Calculated properties

[r2SCAN+U] trigonal NiInGaF6 (space group P312, trigonal): electron effective mass m* = 4.20 mₑ
[r2SCAN] tetragonal thallium uranate (space group I4/mmm, tetragonal): electron effective mass m* = 14.00 mₑ
[r2SCAN+rVV10] YAuSnSe3 (space group Pnma): electron effective mass m* = 0.44 mₑ
[r2SCAN] orthorhombic molybdenum(VI) oxide (space group Pnma, orthorhombic): electron effective mass m* = 0.63 mₑ
[r2SCAN+rVV10] monoclinic Cu2ZrSe3 (space group P2_1/m, monoclinic): electron effective mass m* = 0.67 mₑ
[r2SCAN] rhombohedral ordered Hg0.5Cd0.5O (space group R-3m, rhombohedral): electron effective mass m* = 0.34 mₑ
[r2SCAN+U] monoclinic Na3Y2CrO6 (space group C2/m, monoclinic): electron effective mass m* = 2.80 mₑ
[r2SCAN] monoclinic RbNaRu2O8 (space group P2/c, monoclinic): electron effective mass m* = 7.80 mₑ
[r2SCAN] monoclinic In2Mo2O7(SeO3)2·H2O (space group C2/c, monoclinic): electron effective mass m* = 4.40 mₑ
[r2SCAN] Na4Y3BiS8 (space group R-3m): electron effective mass m* = 0.74 mₑ
[r2SCAN+rVV10] triclinic C26H16N4O4 (space group P-1, triclinic): electron effective mass m* = 2.80 mₑ
[r2SCAN] Sr2LuTaO6 (space group P21/c): electron effective mass m* = 0.92 mₑ
[r2SCAN] trigonal BaBiTaO6 (space group P-31c, trigonal): electron effective mass m* = 0.65 mₑ
[r2SCAN+rVV10] monoclinic KPrSiSe4 (space group P2_1, monoclinic): electron effective mass m* = 1.20 mₑ
[r2SCAN+rVV10] triclinic C6H20N2O9Pt (space group P-1, triclinic): electron effective mass m* = 38.00 mₑ
[r2SCAN+rVV10] triclinic C11H14N4 (space group P-1, triclinic): electron effective mass m* = 18.00 mₑ
[r2SCAN+U+rVV10] C8H13BaCoNO10 (space group P-1): electron effective mass m* = 15.00 mₑ
[r2SCAN+rVV10] monoclinic cobalt(II) thiocyanate (space group C2/m, monoclinic): electron effective mass m* = 6.10 mₑ
[r2SCAN] rhombohedral Rb2Zr(IO3)6 (space group R-3, rhombohedral): electron effective mass m* = 2.60 mₑ
[r2SCAN+U] rhombohedral Bi2MnPdO6 (space group R3, rhombohedral): electron effective mass m* = 1.30 mₑ
[r2SCAN+U+rVV10] tetragonal CdFeCl4 (space group I-4, tetragonal): electron effective mass m* = 1.40 mₑ
[r2SCAN+rVV10] monoclinic Pb2InBr5 (space group P2_1/c, monoclinic): electron effective mass m* = 0.72 mₑ
[r2SCAN+rVV10] rhombohedral Na3Tl3HgCl8 (space group R-3m, rhombohedral): electron effective mass m* = 1.10 mₑ
[r2SCAN+U] monoclinic CuMgMn3O8 (space group C2/m, monoclinic): electron effective mass m* = 3.00 mₑ